First-principles data

An O atom (bonded to 1 In, 1 Ga and 1 Zn; 3.56 Å from the defect) at interstitial H (charge +1; as a hydroxyl; nearest metals Zn at 2.5 Å, Ga at 2.5 Å, Zn at 2.5 Å, Ga at 2.7 Å and Zn at 3.0 Å) in underdense amorphous InGaZnO4 of density 5.53 g/cm³ was studied in r²SCAN (remark: not checked against measurements; a learned potential made the glass; without the cell's charged background, about 0.2 eV higher per unit of positive charge; with the core hole its sign may differ), where its initial-state oxygen 1s core-electron binding energy minus its mean value in the film without defects equals -0.09 eV and its O 1s BE shift (initial state only, same atom, defective minus pristine) equals 0.06 eV.